{"compound": "amorphous In-Ga-Zn oxide (In:Ga:Zn = 1:4:1)", "system": "O atom (bonded to 1 In, 2 Ga and 1 Zn; 2.75 Å from the defect) at an O vacancy holding two H (charge +2; as one H on metal and a hydroxyl; the missing O was bonded to 3 Ga and 1 Zn; nearest metals Ga at 1.8 Å, Ga at 2.0 Å, Ga at 2.4 Å, Zn at 2.7 Å and Ga at 3.5 Å)", "method": "r2SCAN", "remark": "such values missed their lab check; a learned potential made the glass", "¹⁷O NMR quadrupolar coupling parameter C_Q [MHz]": -2.63, "EFG asymmetry parameter η": 0.50}
{"compound": "SiHCl3 adsorbed on Si0.5Ge0.5(100), with OH on each dimer's Si and H on its Ge, on alternate sides of the row", "system": "coverage 0.82 per nm², intact", "method": "HSE06-D3//r2SCAN+rVV10", "remark": "not checked against measurements; one random arrangement of the alloy; at best metastable, as a reacted form is lower in r2SCAN+rVV10", "adsorption energy, defined as E(adsorbate/surface) − E(surface) − E(free adsorbate) [eV]": -0.58}
{"compound": "a 6-layer stack of WS2 in AbA BcB CaC BcB AbA BcB stacking", "system": "sites lettered from the bottom, anions in capitals", "method": "HSE06 on r2SCAN+rVV10 geometries", "remark": "not checked against measurements", "⟨φ⟩_2 − ⟨φ⟩_1 (layer averages of the electrostatic potential at the atoms, numbered from the lowest layer) [mV]": -41.6, "⟨φ⟩_3 − ⟨φ⟩_2 (layer averages of the electrostatic potential at the atoms, numbered from the lowest layer) [mV]": -48.7, "⟨φ⟩_4 − ⟨φ⟩_3 (layer averages of the electrostatic potential at the atoms, numbered from the lowest layer) [mV]": 49.1, "⟨φ⟩_5 − ⟨φ⟩_4 (layer averages of the electrostatic potential at the atoms, numbered from the lowest layer) [mV]": 49.0, "⟨φ⟩_6 − ⟨φ⟩_5 (layer averages of the electrostatic potential at the atoms, numbered from the lowest layer) [mV]": -54.1}
{"compound": "an O vacancy near the interface of amorphous SiO2 on β-Ga2O3(-201)", "system": "3.8 Å into the β-Ga2O3 from interface 2, at a site bonded to 3 Ga", "method": "HSE06", "remark": "one site in one model; this method missed its lab check; includes rebonding", "1D configuration coordinate offset ΔQ, charge states +2/0 [amu^½ Å]": 12.2}
{"compound": "adsorbed CH3O on Rh(211) (cyclopentadienyl precoverage 1.7 nm⁻²)", "system": "cell cross-section 1.78 nm^2", "method": "optB88-vdW//rev-vdW-DF2", "remark": "the same calculation in rev-vdW-DF2 missed its lab check on clean surfaces; the search may have missed a lower arrangement of the layer; the clean surface's cell may differ in width", "adsorption energy difference from the bare surface (positive if weaker) [eV]": 0.04}
{"compound": "reaction Ni(CH2CHCH2)Cp(g) + SiCl4(g) + 3 H2(g) → NiSi(s) + CpH(g) + CH3CHCH2(g) + 4 HCl(g)", "method": "RPBE//rev-vdW-DF2", "remark": "this method missed its lab check, putting depositions too far uphill", "reaction energy (electronic) [eV]": 0.72, "ΔG at 200 °C with each gas at 1 bar [eV]": -0.11, "ΔG at 300 °C with each gas at 1 bar [eV]": -0.31, "ΔG at 400 °C with each gas at 1 bar [eV]": -0.51}
{"compound": "zinc oxide (ZnO)", "system": "substitutional N on the O site paired with substitutional Li on the Zn site, charge -1, spin 1/2, about C3v symmetry, nucleus: Zn with 4 O at 1.97 to 2.00 Å, 2.99 Å from the atom with the most spin", "method": "r2SCAN on HSE06 geometries", "remark": "the isotropic part lacks core polarization", "isotropic hyperfine coupling constant of ⁶⁷Zn [MHz]": -4.50, "axial hyperfine parameter b(⁶⁷Zn) (where A∥ = a + 2b) [MHz]": 0.30}
{"compound": "In-Ga-O in the amorphous phase (In:Ga at. ratio 1:2)", "system": "Ga atom (bonded to 5 O; to 4 O without the defect; 2.51 Å from the defect) at interstitial H (charge -1; as a hydroxyl; nearest metals Ga at 2.5 Å, Ga at 2.5 Å, Ga at 2.5 Å, Ga at 2.6 Å and In at 2.8 Å)", "method": "HSE06 on r2SCAN geometries", "remark": "such values missed their lab check; a learned potential made the glass; metals trap two of the electrons, and in HSE06 such forms are almost never as stable as charge +1; includes a lasting rearrangement of the glass", "⁷¹Ga quadrupole coupling constant (C_Q) [MHz]": 22.8}
{"compound": "GaAs", "space_group": "F-43m", "system": "O on As's site at the As core of the Lomer edge dislocation, Burgers vector 1/2⟨110⟩, line along ⟨110⟩, glide plane (001), core structure: 5/7 ring, one defect per 16.0 Å of line", "method": "r2SCAN", "remark": "not checked against measurements; the crystal between the cell's cores is strongly sheared", "ε(+1/-1) − E_VBM in the bulk [eV]": 0.72}
{"compound": "the intermediate in the aqueous oxidation of the Si-Si bond of SiH(SiH3)F-SiH3 (a cluster model of silicon) by H2O2 with F⁻", "system": "3 further explicit waters, etchant at 1 mol/L, its parts already together, multistep oxidation; at this point: adduct", "method": "ωB97M-V/SMD//B3LYP-D4", "WBI of the Si–Si bond to the leaving group": 0.94, "intrinsic atomic orbital (IAO) charge on the Si center [e]": 0.75, "IAO charge on the leaving Si [e]": 0.33, "Wiberg bond order of the new Si–O bond": 0.37}
{"compound": "bare Mo(110)", "system": "band of the Mo-C stretch of CH3 bonded to Mo and Si (mixed with the skeletal bend at Si bonded to three C and three Mo; symmetric Mo-Si stretch of Si bonded to three C and three Mo; one mode per cell) at the reacting site before the step Cl* + SiMe3* → SiMe3Cl (earlier: SiMe3Cl dissociates at its bond to Cl), 1.1 nm² cell", "method": "PBEsol", "mean length of the bonds involved in the stretch [angstrom]": 2.552}
{"compound": "zinc selenide (ZnSe)", "system": "substitutional C on the Zn site", "method": "r2SCAN", "displacement of C from the lattice site in charge state -1 [angstrom]": 2.80}
{"compound": "hexafluorobutadiene adsorbed on Ge(100)-(2×1), with one OH and one H on each dimer, and every OH on the same side of the row", "system": "coverage 0.78 per nm², intact", "method": "r2SCAN+rVV10", "remark": "not checked against measurements; at best metastable, as a reacted form is lower in r2SCAN+rVV10", "adsorption energy, defined as E(adsorbate/surface) − E(surface) − E(free adsorbate) [eV]": -0.45}
{"compound": "subsurface interstitial O under the Cu(100) surface", "system": "the most weakly bound atom of an adsorbed layer of 5.1 O atoms/nm² (3 per cell), with the others left on the surface, most stable site up to 2.15 Å deep", "method": "r2SCAN+rVV10 on rescaled rev-vdW-DF2 geometries", "remark": "the same calculation in rev-vdW-DF2 missed its lab check on pure metals", "energy referenced to oxygen adsorbed on the surface [eV]": 1.25}
{"compound": "ζ-niobium pentoxide", "system": "substitutional Bi on the Nb site, chemical potentials referenced to the elemental phases", "method": "rev-vdW-DF2 with HSE06 band edges", "remark": "not checked against measurements", "E_form (EF at midgap) [eV]": 7.40, "most stable charge state with the Fermi level at midgap [e]": 0.00}
{"compound": "substitutional hafnium (Hf_In) near the interface in an amorphous HfO2-on-In3GaZn2O8 stack, both layers amorphous", "system": "1.5 Å into the amorphous In3GaZn2O8 from interface 1, at a site bonded to 5 O, Fermi level at the VBM of amorphous In3GaZn2O8, against hcp Hf and tetragonal In", "method": "HISS", "remark": "one site in one model; a hybrid's energy for a metal is a doubtful reference; not checked against measurements", "ΔHf (q = +1) [eV]": -8.32}
{"compound": "monoclinic zirconia", "system": "O self-interstitial paired with substitutional Hf on the Zr site, charge -1, spin 1/2, about C1 symmetry, nucleus: O with 1 O at 2.04 Å, 1 Hf at 2.08 Å and 2 Zr at 2.15 to 2.21 Å, 2.04 Å from the atom with the most spin", "method": "r2SCAN on HSE06 geometries", "remark": "this charge is never the stable one", "oxygen-17 quadrupole coupling constant (QCC) [MHz]": -4.01, "net spin within the atom's Voronoi cell [electrons]": 0.380}
{"compound": "dissociation of adsorbed MoO(OH)Br2 into adsorbed MoO2Br2 and H on Mo/Si-terminated tetragonal MoSi2(110)", "method": "RPBE//rev-vdW-DF2", "activation energy from the adsorbed reactant [eV]": 0.81}
{"compound": "Ti5Si3", "space_group": "P63/mcm", "system": "interstitial S, under 1 bar of S2, if no compound forms", "method": "PBEsol on rescaled r2SCAN geometries", "remark": "not checked against measurements; beyond the dilute limit, so only a formal value", "log10 of the sulfur solubility (atoms per host atom) at 100 °C": 49.1, "log10 of the sulfur solubility (atoms per host atom) at 400 °C": 24.6, "log10 of the sulfur solubility (atoms per host atom) at 800 °C": 13.2}
{"compound": "Ga-Zn-O in the amorphous phase (Ga:Zn at. ratio 1:5)", "system": "Zn atom (bonded to 4 O; 3.47 Å from the defect) at an O vacancy holding two H (charge 0; as two H on metals; the missing O was bonded to 1 Ga and 3 Zn; nearest metals Ga at 1.6 Å, Zn at 2.1 Å, Zn at 2.2 Å, Zn at 3.0 Å and Zn at 3.5 Å)", "method": "HSE06 on r2SCAN geometries", "remark": "such values missed their lab check; a learned potential made the glass; includes a lasting rearrangement of the glass; the sign means little, as η is near 1", "QCC C_Q for Zn-67 [MHz]": 9.6}
{"compound": "In-Zn-O in the amorphous phase (In:Zn at. ratio 1:3)", "system": "H atom (of a hydroxyl; nearest O at 0.969 and 2.34 Å; its O has Zn at 2.12 Å (which has 4 O), In at 2.21 Å (6 O), In at 2.27 Å (4 O)) at an O vacancy holding two H (charge +2; as one H on metal and a hydroxyl; the missing O was bonded to 1 In and 3 Zn; nearest metals In at 1.9 Å, Zn at 2.2 Å, Zn at 2.2 Å, Zn at 2.3 Å and In at 3.3 Å)", "method": "r2SCAN", "remark": "such values missed their lab check, which had only other elements; a learned potential made the glass", "C_Q(²H) [MHz]": 0.291, "EFG asymmetry parameter η": 0.03}
{"compound": "In-Ga-O in the amorphous phase (In:Ga at. ratio 3:1)", "system": "In atom (bonded to 6 O; 2.53 Å from the defect) at an O vacancy (charge +2; the missing O was bonded to 2 In and 1 Ga; nearest metals Ga at 2.3 Å, In at 2.5 Å, In at 2.5 Å, Ga at 2.6 Å and In at 2.9 Å)", "method": "LAK on r2SCAN geometries", "remark": "such values missed their lab check, which had only other elements; a learned potential made the glass", "C_Q(¹¹⁵In) [MHz]": -275}
{"compound": "amorphous Ga-Zn oxide (Ga:Zn = 1:1)", "system": "O atom (bonded to 2 Ga and 1 Zn; 3.31 Å from the defect) at an O vacancy holding one H (charge +1; as H on metal; the missing O was bonded to 2 Ga and 1 Zn; nearest metals Ga at 1.5 Å, Ga at 2.1 Å, Zn at 2.3 Å, Ga at 3.3 Å and Ga at 3.4 Å)", "method": "LAK on r2SCAN geometries", "remark": "such values missed their lab check; a learned potential made the glass", "¹⁷O NMR quadrupolar coupling parameter C_Q [MHz]": 4.70}
{"compound": "H3O⁺-mediated Si–N bond hydrolysis in SiF3–NHBH2 (SiBN cluster model) in aqueous solution", "system": "3 additional explicit water molecules, 1 M etchant, associative mechanism", "method": "ωB97M-V/C-PCM//B3LYP-D4", "remark": "this method missed its lab check; the change with temperature is unreliable; probably too high, as the hydronium must stay beside the bond; ωB97M-V's Si-N barriers are far below those from measured etch rates", "log10 of the reaction rate per bond in 1/s from the Eyring equation at 80 °C with 1 M etchant": -5.4, "log10 of the reaction rate per bond in 1/s from the Eyring equation at 160 °C with 1 M etchant": -3.7}
{"compound": "ruthenium (Ru)", "space_group": "P6_3/mmc", "system": "S interstitial, p(S2) = 1 bar, compound formation neglected", "method": "PBEsol on rescaled r2SCAN geometries", "remark": "not checked against measurements; the small cell strains the interstitial, raising its energy", "log10 of the sulfur solubility (atoms per host atom) at 100 °C": -48.3, "log10 of the sulfur solubility (atoms per host atom) at 400 °C": -29.2, "log10 of the sulfur solubility (atoms per host atom) at 800 °C": -20.3}
{"compound": "gaseous C2H3Cl", "system": "name: chloroethylene", "method": "ωB97M-V//ωB97X-D3(BJ)", "remark": "the ion is at best metastable", "Cl(3p) character of the attached electron's orbital after anion fragmentation [%]": 82, "C(2p) character of the attached electron's orbital after anion fragmentation [%]": 14, "√⟨r²⟩ for the orbital holding the added electron in the fragmented anion [angstrom]": 1.9}
{"compound": "the reaction ZrCpCl2* → ZrCl2* + (Cp)* on Al-terminated D023-ZrAl3(110)", "method": "harmonic transition-state theory on optB88-vdW//rev-vdW-DF2", "remark": "the same calculation in rev-vdW-DF2 missed its lab check on barriers; only an estimate, as no saddle converged", "log10 of the forward rate constant in s⁻¹ at 200 °C": -2.6, "log10 of the forward rate constant in s⁻¹ at 300 °C": 0.3, "log10 of the forward rate constant in s⁻¹ at 400 °C": 2.3, "log10 of the reverse rate constant in s⁻¹ at 300 °C, per site at unit coverages": 5.7}
{"compound": "amorphous oxide with a metal composition of In:Ga:Zn = 4:1:1", "system": "In atom (bonded to 6 O; 3.86 Å from the defect) at an O vacancy holding one H (charge -1; as H on metal; the missing O was bonded to 4 In; nearest metals In at 1.9 Å, In at 1.9 Å, In at 2.2 Å, In at 2.7 Å and In at 3.9 Å)", "method": "r2SCAN", "remark": "not checked against measurements; a learned potential made the glass; it may ionize in a larger cell; metals trap two of the electrons, and in HSE06 such forms are almost never as stable as charge +1; without the cell's charged background, about 0.2 eV higher per unit of positive charge; with the core hole its sign may differ", "initial-state In 1s core-level shift (CLS) from the mean In binding energy in the defect-free film [eV]": 0.09, "initial-state contribution to the In 1s binding energy shift, referenced to the same atom with no defect present [eV]": -0.02}
{"compound": "interstitial C near the interface of SiO2 on the polar faces of 4H-SiC", "system": "2.1 Å into the amorphous SiO2 from interface 1, the Si face, (0001), of 4H-SiC against SiO2, bonded to 1 O at charge +2, bonded to 1 H + 1 O + 1 Si at charge -1", "method": "r2SCAN", "remark": "one site in one model; its rebonding leaves an atom further out short of a bond; the defect moves or rebonds away from this site; its depth differs with its charge; the same calculation in HSE06 missed its lab check", "disproportionation energy U_eff for 2 D^q → D^(q+1) + D^(q−1), q = +1 [eV]": -0.97}
{"compound": "α-cristobalite SiO2(101) with 4.9 single silanols per nm²", "system": "reaction O-Ga(NMe2)2* + NH3 → O-Ga(NH2)(NMe2)* + HNMe2 (co-reactant's ligand exchange; following O-H* + Ga(NMe2)3 → O-Ga(NMe2)2* + HNMe2; the grafted Ga is bonded to one O and one OH of the surface), 1.63 nm² cell", "method": "r2SCAN+rVV10", "remark": "not checked against measurements; includes a rearrangement of the surface", "binding energy of the reactant to the surface (negative if bound) [eV]": -0.85}
{"compound": "ordered Hf0.5Zr0.5O2", "space_group": "Pc", "system": "substitutional Sc on the Hf site paired with substitutional Ga on the Hf site, polar orthorhombic phase, Hf and Zr in alternate (001) planes, charge -1, spin 1/2, about C1 symmetry, nucleus: O with 1 Hf at 2.03 Å, 1 Ga at 2.06 Å and 1 Zr at 2.15 Å, 2.52 Å from the atom with the most spin", "method": "r2SCAN on HSE06 geometries", "remark": "this charge is never the stable one", "oxygen-17 quadrupole coupling constant (QCC) [MHz]": -2.04, "net spin within the atom's Voronoi cell [electrons]": 0.122}
{"compound": "OH-terminated amorphous InGaZnO4 (6.9 OH nm⁻²)", "system": "band of the bend of OH bonded to two Zn (the higher in wavenumber of 2 such; one mode per cell) at the reacting site after the step O-H* + MoO2Cl2 → O-MoO2Cl* + HCl, supercell cross-section 1.2 nm²", "method": "r2SCAN+rVV10", "remark": "not checked against measurements; one small patch, and a learned potential made the glass; the product may have lower forms", "IR intensity per cell from the dynamic dipole normal to the surface [km/mol]": 0.0}